Calculated properties

When Ni₄Ta in I4/m is calculated with RPA@r2SCAN, the formation energy is -0.21 eV per atom.

We ran DSH on C8H7BrO2 in P-1 and found that its theoretical band gap is 5.01 eV.

We ran PET-OMat-S (machine-learned potential) on VLuNO in P4/mmm (+3% biaxial strain in the (001) plane) and found that its energy relative to the unstrained cell is 25.06 meV/atom and its mean in-plane stress, positive in tension is 10.22 GPa.

When Sc3Co4Cu in R-3m is calculated with SevenNet-0 (machine-learned potential) (remark: without LO-TO splitting), the highest zone-center phonon is 289 cm⁻¹.

When TiVAs₂ in Pmc2₁ (on the lattice of VCrAs2) is calculated with r²SCAN, the elastic Debye temperature is 521.7 K.

When Ga₄Cu₄Se₇Te in P3m1 is calculated with rev-vdW-DF2, the theoretical band gap is 0.00 eV.

We ran vdW-DF-cx on Pt₃Co in Pm3̄m (+2% biaxial strain in the (110) plane, other dimensions held) and found that its density of states within about 0.2 eV of the Fermi level is 1.543 states/eV per atom, its mean Fermi velocity is 2.964 10⁵ m/s, its spin polarisation near the Fermi level is -43.23 %, its largest spin moment on one atom is 1.958 μB, its energy relative to the unstrained cell is 21.26 meV/atom and its mean in-plane stress, positive in tension is 11.09 GPa. Experimentally, unstrained Pt3Co (L1_2 ordered, Pm-3m) has an ordered moment of 1.64 μB (for Co, bulk, chemically ordered, polarized neutron scattering).

We ran r²SCAN on Sc3CrN4 in P2/c (on the lattice of Sc3MoN4) and found that its density of states within about 0.4 eV of the Fermi level is 0.082 states/eV per atom, its spin polarisation near the Fermi level is 72.38 % and its largest spin moment on one atom is 2.802 μB.

When Al₂CuTi₂ in R3m (+1% uniaxial strain along [0001]) is calculated with GGA-PBEsol, the volume is 15.5 Å³ per atom.

We ran MACE-MPA-0 (machine-learned potential) on ordered Al₀.₅Ga₀.₅ in R3̄m (-1% biaxial strain in the (0001) plane) and found that its volume is 17.2 Å³ per atom.

When Sn2GeSiO8 in I-4 (on the lattice of Ti2GeSiO8) is calculated with r²SCAN, the electron effective mass is 0.29 electron masses.

When NiV₇ in Im3̄m is calculated with GGA-PBEsol, the lowest optical phonon at the zone centre (negative if imaginary) is 137.1 cm⁻¹.

We ran PET-OMat-S (machine-learned potential) on Cr₂CN in Ama2 and found that its highest zone-centre vibration of the computed cell is 703.3 cm⁻¹ and its energy relative to the P-6m2 order is 4.523 meV/atom.

We ran MS2 on ordered Sn₁.₅Si₁.₅N₄ in C2 (remark: doubtful: it includes the strain energy of another functional's geometry) and found that its formation energy is -0.38 eV per atom.

When Zn2CdPb4STe6 in Cm is calculated with HSE, the theoretical band gap is 1.29 eV.

When BiSnCd₂Au in P3m1 is calculated with SCAN+rVV10, the density of states within about 0.2 eV of the Fermi level is 0.430 states/eV per atom.